Calculated properties

Formula; System; Method; Remark; Result
H-terminated Ge(001)-(2×1); "reaction SnH4(g) + H* → SnH3* + H2(g) (exchange with a surface group; the two bonds swap partners) at a surface Ge atom, surface cell area 2.56 nm²"; HSE06-D3(BJ)//r2SCAN+rVV10; not checked against measurements; "adsorption energy of the reactant before it reacts (negative values mean binding) -0.39 eV; reaction energy from separated reactants to separated products -0.78 eV; energy change from separated reactants to products still adsorbed on the surface -0.81 eV; desorption energy of the gaseous product 0.03 eV"
(100) face of ZnCl2 in the δ phase; ligand transfer Cl* + Hacac → acac* + HCl, which hands acac to a top Zn atom (originally bonded to 4 Cl), surface unit cell of 1.82 nm²; RPBE//r2SCAN+rVV10; not checked against measurements; "ΔE_ads before reaction (negative if bound) 0.23 eV; reaction energy with products still adsorbed, relative to the separated reactants 1.76 eV; energy of the separated products relative to the separated reactants, in the most stable surface configuration found 1.03 eV"
α-cristobalite SiO2(101) with 4.9 single Si-OH groups per nm²; "reaction O-Cu(dmap)* + H2 → O-CuH* + Hdmap (co-reactant's ligand exchange; following O-H* + Cu(dmap)2 → O-Cu(dmap)* + Hdmap; the grafted Cu is bonded to one O and one OH of the surface; dmap = 1-dimethylamino-2-propoxo), surface cell area 1.63 nm²"; rev-vdW-DF2//r2SCAN+rVV10; "not checked against measurements; the reference surface relaxed to a lower form"; "adsorption energy of the reactant before it reacts (negative values mean binding) -0.05 eV; reaction energy from separated reactants to separated products 1.81 eV; energy change from separated reactants to products still adsorbed on the surface 0.35 eV; desorption energy of the gaseous product 1.46 eV"
otherwise bare GaN(11-20); "reaction H2O(g) + C2H5* → OH* + C2H6(g) (exchange with a surface group; the molecule's H atom bonds to the surface group's C atom, and the rest of the molecule stays on the surface) at a surface Ga atom, with an H-terminated N neighbour, 1.14 nm² supercell"; ωB97M-V//r2SCAN+rVV10; not checked against measurements; "adsorption energy of the reactant before it reacts (negative values mean binding) -1.49 eV; reaction energy from separated reactants to separated products -0.09 eV; reaction energy ΔE, separated reactants → separated products, at the most favorable site found -0.89 eV; energy change from separated reactants to products still adsorbed on the surface -0.65 eV; desorption energy of the gaseous product 0.57 eV"
hydroxylated m-HfO2(-111) surface with 2.3 nm⁻² terminal OH, 2.3 nm⁻² bridging OH and 2.3 nm⁻² H2O; reaction O-H* + MoO2Cl2 → O-MoO2Cl* + HCl (first ligand exchange), 1.31 nm² surface cell; HSE06-D3(BJ)//r2SCAN+rVV10; "not checked against measurements; includes a rearrangement of the surface; other bonds change too"; ΔE_ads of the pre-reaction complex (negative when bound) -2.26 eV
fluorinated α-Al2O3(0001), θ(F) = 10.2 nm⁻²; ligand transfer F* + SnCl4 → Cl* + SnFCl3, which hands Cl to a top Al atom (originally bonded to 2 O and 2 F), surface unit cell of 1.37 nm²; RPBE//r2SCAN+rVV10; "not checked against measurements; the starting site has a lower form"; "ΔE_ads before reaction (negative if bound) 0.33 eV; reaction energy from the separated reactants to the separated products 0.55 eV; reaction energy with products still adsorbed, relative to the separated reactants 0.80 eV; product desorption energy -0.25 eV"
ScF3(100) at its fivefold site; ligand transfer F* + Ga(CH3)3 → CH3* + GaF(CH3)2, which hands CH3 to a top Sc atom (originally bonded to 5 F), 1.62 nm² cell; r2SCAN+rVV10; not checked against measurements; "ΔE_ads before reaction (negative if bound) -1.44 eV; reaction energy from the separated reactants to the separated products 1.41 eV; reaction energy with products still adsorbed, relative to the separated reactants -0.43 eV; product desorption energy 1.85 eV"
F-covered monoclinic ZrO2(-111), 18.0 F atoms/nm²; ligand transfer F* + Si(CH3)3(NMe2) → NMe2* + SiF(CH3)3, which hands NMe2 to a top Zr atom (originally bonded to 5 F and 3 O), surface unit cell of 1.33 nm²; RPBE//r2SCAN+rVV10; "not checked against measurements; the starting site has a lower form; the surface is metastable, as it has a lower form"; "ΔE_ads before reaction (negative if bound) 0.49 eV; reaction energy from the separated reactants to the separated products 0.08 eV; reaction energy with products still adsorbed, relative to the separated reactants 0.31 eV; product desorption energy -0.23 eV; energy of the separated products relative to the separated reactants, in the most stable surface configuration found 0.05 eV"
H-terminated Ge(001)-(2×1); reaction Cl(g) + H* → HCl(g) (abstraction by a radical) at a surface Ge atom, surface cell area 2.56 nm²; HSE06-D3(BJ)//r2SCAN+rVV10; "not checked against measurements; an electron probably moves on adsorption; other bonds change too; the surface has already gained unpaired spins"; adsorption energy of the reactant before it reacts (negative values mean binding) -1.77 eV
2×1-reconstructed Ge(001), otherwise H-terminated; "reaction Si2H6(g) → SiH3* + SiH3* (dissociative adsorption; SiH3 goes to the Ge atom and SiH3 to the Sn atom) at neighbouring atoms of two dimers in one row (bare Ge and bare Sn), surface cell area 2.56 nm²"; RPBE//r2SCAN+rVV10; not checked against measurements; "adsorption energy of the reactant before it reacts (negative values mean binding) 0.23 eV; ΔE_rxn from the separated reactants to the product -1.06 eV"
bare Ta(110); reaction Ti(NMe2)4 → Ti(NMe2)3* + NMe2* (dissociative adsorption), 1.23 nm² cell; rev-vdW-DF2//r2SCAN+rVV10; "not checked against measurements; its electronic state is in doubt"; "adsorption energy of the reactant before it reacts (negative values mean binding) -2.75 eV; ΔE_rxn from the separated reactants to the product -2.40 eV"
Si(100) 2×1 with both atoms of every dimer bearing one H; "etch step (*Si)SiBr3 + Br(g) → *Si• + SiBr4(g) (Br• breaking the last Si-Si back bond; once the site has reacted with 2 HBr), surface unit cell of 1.18 nm²"; HSE06-D3(BJ)//r2SCAN+rVV10 with a CCSD(T) cluster correction; "not checked against measurements; without the halogen atom's spin-orbit coupling"; ΔE_ads before reaction (negative if bound) -0.24 eV
rutile-TiO2(110), adsorbate-free; reaction NH3 → NH2* + H* (dissociative adsorption), surface cell area 1.15 nm²; ωB97M-V//r2SCAN+rVV10; "not checked against measurements; sensitive to the slab's thickness"; "adsorption energy of the reactant before it reacts (negative values mean binding) -1.42 eV; ΔE_rxn from the separated reactants to the product -0.75 eV"
bare Ti(0001) surface; reaction H2 → H* + H* (dissociative adsorption), surface cell area 1.19 nm²; rev-vdW-DF2//r2SCAN+rVV10; "not checked against measurements; its electronic state is in doubt; may bind too weakly, as it quenches the slab's magnetism in r2SCAN+rVV10; r2SCAN+rVV10's magnetism here may be an artefact"; adsorption energy of the reactant before it reacts (negative values mean binding) -0.26 eV
OH-terminated amorphous InGaZnO4 (6.9 OH nm⁻²); reaction O-H* + SnMe(NMe2)3 → O-SnMe(NMe2)2* + HNMe2 (first ligand exchange), 1.16 nm² surface cell; r2SCAN+rVV10; "not checked against measurements; one patch of a glass that a learned potential made"; "ΔE_ads of the pre-reaction complex (negative when bound) -1.82 eV; reaction energy from separated reactants to separated products -2.16 eV; relative energy of the adsorbed product state before desorption (separated reactants = 0) -3.07 eV; desorption energy of the gas-phase product 0.91 eV"
β-Si3N4(0001) (NH2: 6.0/nm², NH: 6.0/nm²); reaction N-H* + SnMe(NMe2)3 → N-SnMe(NMe2)2* + HNMe2 (first ligand exchange), 1.50 nm² surface cell; r2SCAN+rVV10; not checked against measurements; "ΔE_ads of the pre-reaction complex (negative when bound) -0.75 eV; reaction energy from separated reactants to separated products -0.57 eV; ΔE_rxn (separated reactants → separated products, best site found) -0.74 eV; relative energy of the adsorbed product state before desorption (separated reactants = 0) -1.03 eV; desorption energy of the gas-phase product 0.46 eV"
bare Al(111) surface; reaction TaCl5 → TaCl4* + Cl* (dissociative adsorption), surface cell area 1.10 nm²; RPBE//r2SCAN+rVV10; not checked against measurements; "adsorption energy of the reactant before it reacts (negative values mean binding) 0.11 eV; ΔE_rxn from the separated reactants to the product -0.25 eV; energy of the product at the best site found, relative to the separated reactants -0.50 eV"
clean InAs(001)(2×4)-β2; reaction Ga(C2H5)3(g) → Ga(C2H5)2* + C2H5* (dissociative adsorption) at the two atoms of one dimer (bare As and bare As), top dimer, 2.96 nm² surface cell; RPBE//r2SCAN+rVV10; not checked against measurements; "adsorption energy of the reactant before it reacts (negative values mean binding) 0.34 eV; ΔE_rxn from the separated reactants to the product -0.24 eV"
clean InP(110); "reaction Zn(CH3)2(g) → ZnCH3* + CH3* (dissociative adsorption; ZnCH3 goes to the P atom and CH3 to the In atom) at two top atoms that face each other across a trough (bare In and bare P), 1.47 nm² cell"; rev-vdW-DF2//r2SCAN+rVV10; not checked against measurements; "adsorption energy of the reactant before it reacts (negative values mean binding) -0.63 eV; ΔE_rxn from the separated reactants to the product -0.66 eV"
clean GaAs(110); "reaction PH2C(CH3)3(g) → PHC(CH3)3* + H* (dissociative adsorption; PHC(CH3)3 goes to the As atom and H to the Ga atom) at two top atoms that face each other across a trough (bare Ga and bare As), 1.35 nm² cell"; HSE06-D3(BJ)//r2SCAN+rVV10; not checked against measurements; "adsorption energy of the reactant before it reacts (negative values mean binding) -1.42 eV; ΔE_rxn from the separated reactants to the product -0.44 eV"
β-phase ZrF4(100); ligand transfer F* + In(CH3)3 → CH3* + InF(CH3)2, which hands CH3 to a top Zr atom (originally bonded to 6 F), surface unit cell of 1.54 nm²; ωB97M-V//r2SCAN+rVV10; not checked against measurements; "ΔE_ads before reaction (negative if bound) -1.05 eV; reaction energy from the separated reactants to the separated products 1.10 eV; reaction energy with products still adsorbed, relative to the separated reactants -0.98 eV; product desorption energy 2.09 eV"
non-crystalline AlOF; ligand transfer F* + Zn(C2H5)2 → C2H5* + ZnF(C2H5), which hands C2H5 to a top Al atom (originally bonded to 4 F and 2 O), surface unit cell of 1.39 nm²; HSE06-D3(BJ)//r2SCAN+rVV10; "not checked against measurements; one site of one small amorphous model; the starting site has a lower form"; "ΔE_ads before reaction (negative if bound) -0.74 eV; reaction energy with products still adsorbed, relative to the separated reactants -0.13 eV; energy of the separated products relative to the separated reactants, in the most stable surface configuration found 0.96 eV"
ZnF2(110) with a single extra ZnF2 formula unit; ligand transfer F* + Al(CH3)3 → CH3* + AlF(CH3)2, which hands CH3 to the added Zn atom (originally bonded to 5 F), surface unit cell of 1.65 nm²; HSE06-D3(BJ)//r2SCAN+rVV10; not checked against measurements; ΔE_ads before reaction (negative if bound) -2.10 eV
bare Cu(111) surface; reaction SiH3(NiPr2) → SiH3* + NiPr2* (dissociative adsorption), surface cell area 0.88 nm²; RPBE//r2SCAN+rVV10; not checked against measurements; "adsorption energy of the reactant before it reacts (negative values mean binding) 1.05 eV; ΔE_rxn from the separated reactants to the product 1.88 eV; energy of the product at the best site found, relative to the separated reactants 1.67 eV"
hydroxylated bixbyite In2O3(111) (3.4 bridging OH nm⁻²); reaction OH* + MeOH → OMe* + H2O (surface group's replacement), surface cell area 1.78 nm²; rev-vdW-DF2//r2SCAN+rVV10; not checked against measurements; "adsorption energy of the reactant before it reacts (negative values mean binding) -1.04 eV; reaction energy from separated reactants to separated products -0.02 eV; energy change from separated reactants to products still adsorbed on the surface -0.78 eV; desorption energy of the gaseous product 0.76 eV"
H-terminated 4H-SiC(11-20); "reaction Al(CH3)3(g) + H* → Al(CH3)2* + CH4(g) (exchange with a surface group; the two bonds swap partners) at a surface Si atom, 1.07 nm² surface cell"; RPBE//r2SCAN+rVV10; not checked against measurements; "ΔE_ads of the pre-reaction complex (negative when bound) 0.19 eV; reaction energy from separated reactants to separated products 0.25 eV; relative energy of the adsorbed product state before desorption (separated reactants = 0) 0.40 eV; desorption energy of the gas-phase product -0.14 eV"
pristine RuO2(110) surface; reaction H2O → OH* + H* (dissociative adsorption), surface cell area 1.18 nm²; RPBE//r2SCAN+rVV10; "not checked against measurements; its electronic state is in doubt; r2SCAN+rVV10's magnetism here may be an artefact"; "adsorption energy of the reactant before it reacts (negative values mean binding) -0.67 eV; ΔE_rxn from the separated reactants to the product -0.70 eV"
HfF4(100); ligand transfer F* + HI → I* + HF, which hands I to a top Hf atom (originally bonded to 6 F), surface unit cell of 1.52 nm²; rev-vdW-DF2//r2SCAN+rVV10; not checked against measurements; "ΔE_ads before reaction (negative if bound) -0.48 eV; reaction energy from the separated reactants to the separated products 0.42 eV; reaction energy with products still adsorbed, relative to the separated reactants 0.04 eV; product desorption energy 0.38 eV"
bare Pt(111); etch step XeF2(g) → F (on 1 Pt) + XeF (on 1 Pt) (XeF2 breaking its Xe-F bond), 1.07 nm² cell; rev-vdW-DF2//r2SCAN+rVV10; "not checked against measurements; its electronic state is in doubt"; "ΔE_ads before reaction (negative if bound) -0.34 eV; ΔE from the separated reactants to the product -1.11 eV"
SnF4(001); ligand transfer F* + AlCl2(CH3) → Cl* + AlFCl(CH3), which hands Cl to a top Sn atom (originally bonded to 6 F), surface unit cell of 1.65 nm²; r2SCAN+rVV10; not checked against measurements; "ΔE_ads before reaction (negative if bound) -1.32 eV; reaction energy from the separated reactants to the separated products -0.54 eV; reaction energy with products still adsorbed, relative to the separated reactants -1.72 eV; product desorption energy 1.18 eV"
InN (0001) face covered with adsorbed hydrogen; "reaction SiH2Cl2(g) + H* → SiH2Cl* + HCl(g) (exchange with a surface group; the molecule's Cl atom bonds to the surface group's H atom, and the rest of the molecule stays on the surface) at a surface In atom, θ(H) = 3/4, in-plane cell area 1.30 nm²"; rev-vdW-DF2//r2SCAN+rVV10; not checked against measurements; adsorption energy of the reactant before it reacts (negative values mean binding) -0.55 eV
AlN(10-10) with OH on every surface Al and H on every surface N, one per atom; "reaction O-H* + Si2Cl6 → O-Si(SiCl3)Cl2* + HCl (first ligand exchange; SiCl3 = trichlorosilyl), surface cell area 0.93 nm²"; RPBE//r2SCAN+rVV10; not checked against measurements; "adsorption energy of the reactant before it reacts (negative values mean binding) 0.77 eV; reaction energy from separated reactants to separated products 0.21 eV; reaction energy ΔE, separated reactants → separated products, at the most favorable site found 0.25 eV; energy change from separated reactants to products still adsorbed on the surface 0.75 eV; desorption energy of the gaseous product -0.54 eV"